DFT-HSE06 predicts that rubidium silver rhodium hydride (Rb2AgRhH6) (P-3m1) has a calculated band gap of 3.39 eV.

optPBE-vdW predicts that calcium aluminum carbide (CaAl2C2) (P-3m1) has a me* of 0.40 m_e.